With r²SCAN, we obtain for an O atom (bonded to 2 In and 1 Ga; 3.57 Å from the defect) at interstitial H (charge -1; as H on metal; nearest metals In at 1.7 Å, Ga at 2.8 Å, Ga at 3.5 Å and Zn at 3.7 Å) in reduced-density amorphous InGaZnO₄ (ρ = 4.75 g cm⁻³) (remark: such values missed their lab check; a learned potential made the glass; usually not the lowest form at this charge) a quadrupole coupling C_Q of ¹⁷O of 4.67 MHz and a field-gradient asymmetry η of 0.46.
Calculations on the F interstitial complexed with the F interstitial in hexagonal gallium nitride (charge state -2) with r²SCAN yield a Bader charge of Ga (mean over 2 atoms 2.9 Å from the defect's centre) of 1.63 e, a Bader charge of Ga (mean over 2 atoms 3.3 Å from the defect's centre) of 1.67 e, a Bader charge of N (mean over 2 atoms 3.5 Å from the defect's centre) of -1.59 e, a Bader charge of N (one atom 4.0 Å from the defect's centre) of -1.63 e, a Bader charge of Ga (one atom 4.1 Å from the defect's centre) of 1.67 e and a Bader charge of N (mean over 2 atoms 4.5 Å from the defect's centre) of -1.64 e.
With r²SCAN, we obtain for Ta-doped InGaZnO₄ (R3m, 11.1% of Ga sites substituted, 1.4×10²¹ cm⁻³) (crystalline, Ga and Zn in distinct layers, ordered neutral dopants, lattice constants fixed at pristine r2SCAN values, SOC neglected) (remark: not checked against measurements) a mean energy of the second-lowest Ta d level in the conduction band (above the valence band edge) of 4.31 eV, a bottom of the second-lowest Ta d level in the conduction band (above the valence band edge) of 3.98 eV, a top of the second-lowest Ta d level in the conduction band (above the valence band edge) of 4.70 eV, a filling of the second-lowest Ta d level in the conduction band of 0.0 % and a share on Ta of the second-lowest Ta d level in the conduction band of 58 %.
Calculations on an N atom (in C11H24HfN3, which has no bond to the surface; bonded to 2 C and Hf; one of 2 alike) of reacted HfCp(NMe2)3 (turned into C11H24HfN3 (with H from the slab, with no bond to the surface)) on Ru(0001) with one fcc-bound H atom per top-layer Ru atom (adsorption density 0.99 nm⁻²) with RPBE ΔSCF on r²SCAN+rVV10 geometries (remark: not checked against measurements; other products may be lower; the hole is probably overscreened in this small cell; a charge-transfer final state, so the main line may lie higher) yield a core-level N 1s binding-energy shift (relative to N bonded to 2 C and Hf in gaseous HfCp(NMe2)3, after adding the adsorbate-free surface's work function) of 1.11 eV.
With PW6B95-D3(BJ)//ωB97X-D3(BJ), we obtain for the pre-reaction complex of the gas-phase addition MoO₂Cl₂ + N₂H₄ → MoO(NH₂NH)(OH)Cl₂ (calculated as a singlet) (remark: not checked against measurements) an enthalpy at 298 K relative to the separated reactants of -78.5 kJ/mol.
With ωB97M-V/SMD//B3LYP-D4, we obtain for the second transition state in the aqueous cleavage of the B-F bond of [B(OH)3-F]⁻ by acid hydrolysis with H3O⁺ (3 further explicit waters, etchant at 1 mol/L, dissociative path; at this point: B-O forms and H transfer) an intrinsic atomic orbital charge on the central B of 0.94 e, an intrinsic atomic orbital charge on the leaving F of -0.61 e and a B-O Wiberg bond order (forming bond) of 0.30.
Calculations on a substrate-free HfO₂ film 8 cation layers thick, cut parallel to the (100) plane of the tetragonal P42/nmc crystal (planes indexed using lattice constants 3.6, 3.6, 5.2 Å, after adsorption of 1 NH₃ on each face of the 37 Å² cell) with PBEsol on r²SCAN+rVV10 geometries (remark: not checked against measurements) yield an energy of the crystal that it was cut from relative to the bulk monoclinic (P21/c) phase of 134.8 meV per cation.
Calculations on the reaction Si-C + NH3 → Si-NH2 + H-C of one molecule with one Si-C bond in amorphous organosilicate dielectric (SiCOH) with a CH₂ bridge fraction of 0.25 (model composition Si₃₂C₁₆O₄₈H₃₂) (site selected as typical, Si–C distance 1.87 Å, first shell of 2 O and 2 C for the attacked Si, 2 H and 2 Si for the leaving C, Si–C–neighbor angles 109°, 110°, 111°) with r²SCAN+rVV10 (remark: this method missed its lab check on reaction energies; the glass is a bond-switching model) yield a reaction energy (from the free gas and the empty glass, negative if favourable) of 0.10 eV.
With r²SCAN+rVV10, we obtain for Be-doped tetragonal (P42/nmc) ZrO₂ with Be on 3.12% of cation sites and compensating vacancies on 1.56% of O sites (unstressed, disorder represented by a single Zr₃₁BeO₆₃ quasirandom cell) (remark: not checked against measurements; the cell is held, and may deform if free) a mean optical permittivity of 5.01.
Calculations on H atom transfer from adsorbed CH₂CHCHC to the Al-terminated θ-CuAl₂(001) surface, leaving CHCHCHC* with rev-vdW-DF2 yield a C-H distance in the transition state (breaking bond) of 1.95 Å, a magnitude of the transition state's imaginary frequency (rigid slab) of 735 cm-1, a net Bader charge on the adsorbate in the transition state of -2.97 e and a zero-point correction to the forward barrier of -0.16 eV.
With LDA, we obtain for Pca2₁ HfO₂ with Ca on 6.25% and Mo on 6.25% of the cation sites (zero stress, single Hf₂₈Ca₂Mo₂O₆₄ SQS, single domain, axis 1 ∥ long axis, axis 3 ∥ P (fluorite reference)) (remark: not checked against measurements) an elastic constant C44 of 88 GPa, an elastic constant C55 of 91 GPa and an elastic constant C66 of 130 GPa.
Calculations on the gas-phase reaction HF → F + H with a collision-limit estimate on ωB97M(2)//PBE0-D3(BJ) with Lindemann falloff (remark: not checked against measurements) yield a log10 of an upper bound on the rate constant in s⁻¹ (300 °C, in 100 Pa of N2) of -43.7.
Calculations on the removal of one surface atom as Ti(g) on rearranged form of bare C54-TiSi2(001), after adsorbing 15.3 H per nm² (1.57 nm² cell) with RPBE//r²SCAN+rVV10 (remark: not checked against measurements; a rebuilt layer, which a real surface needn't reach; an upper bound) yield a removal energy (at the easiest site found, with any ligands taken from the surface) of 6.54 eV.
With HSE06-D3(BJ)//r²SCAN+rVV10, we obtain for the reaction O-[C4H12NSi]* + TiCl4 → O-TiCl3* + [C4H12NSi]Cl at a full inhibitor layer of bis(dimethylamino)dimethylsilane (bound by SiMe2(NMe2)2 + H* → SiC4H12N* + C2H7N; 2.1 per nm²), less one molecule per cell, on amorphous SiO₂ film surface with an areal OH density of 4.1/nm² (1.45 nm² surface unit cell) (remark: not checked against measurements; one patch of a glass that a learned potential made; the reference layer relaxed to a lower form; the slab has a lower form) a transition-state energy (relative to the separated reactants) of 1.26 eV, an activation barrier (from the adsorbed state) of 1.84 eV, a reaction energy (from the separated reactants to the adsorbed products) of -0.06 eV and a reaction energy (from the separated reactants to the separated products) of 0.27 eV.
With r²SCAN, we obtain for an O atom (bonded to 1 In and 2 Ga; 3.88 Å from the defect) at interstitial H (charge -1; as H on metal; nearest metals Ga at 1.7 Å, In at 2.0 Å, Ga at 2.7 Å, In at 3.3 Å and In at 3.3 Å) in amorphous ternary oxide containing indium and gallium in a mole ratio of 1 to 1 (remark: such values missed their lab check; a learned potential made the glass; usually not the lowest form at this charge) a quadrupole coupling C_Q of ¹⁷O of 5.89 MHz and a field-gradient asymmetry η of 0.42.
With r²SCAN, we obtain for hydrogen-occupied oxygen vacancy (one H) in a-In-Ga-Zn-O, metal atomic ratio In:Ga:Zn = 5:1:3 (q = +1, d(H–Ga) = 1.74 Å, d(H–In) = 2.25, 2.36 Å, nearest H···O = 2.56 Å) (remark: a learned potential made the glass; this method's wavenumbers just missed their lab check) a highest harmonic wavenumber of H of 1322 cm-1 and a Bader charge of H of -0.54 e.